## CrAgAl2 (space group P4mm)
r2SCAN meta-GGA results
formation energy: -0.12 eV per atom

## SbB2O2F5 (space group P-1)
r²SCAN+rVV10 results
bulk modulus: 22 GPa

## manganese trifluoride (space group C2/c)
a test of r²SCAN+U's magnetic order (no splitting calculated) results
mean altermagnetic splitting in HSE06: 0.000 eV

## Mn2TiO6 (space group P4_2/mnm)
r2SCAN meta-GGA results
magnetic moment: 0.00 μB per atom

## CuMnO2 (space group Pnma)
r²SCAN+U results
calculated least direct gap: 1.22 eV

## La5Si3O (space group P6_3/mcm)
r2SCAN meta-GGA results
magnetic moment: 0.00 μB per atom

## BiRuF7 (space group Pnma)
r²SCAN+rVV10 results
density: 6.15 g/cm³
energy above competing phases: 19 meV/atom
cohesive energy: 3.97 eV/atom

## Sn3SbAs (space group P-3m1)
r²SCAN+rVV10 results
density: 5.75 g/cm³
cohesive energy: 3.21 eV/atom
states at Fermi level: 0.099 per eV per atom

## Ni8Be3AlSi4 (space group R3)
r2SCAN meta-GGA results
bulk modulus: 196 GPa

## Au3AlO4 (space group P-1)
r2SCAN meta-GGA results
formation energy: -1.03 eV per atom

## Ac5Ge8 (space group Ama2)
HSE06 hybrid DFT results
calculated band gap: 0.00 eV

## Sc3TiMnP5 (space group P4/nmm)
r²SCAN+rVV10 results
volume: 17.9 Å³ per atom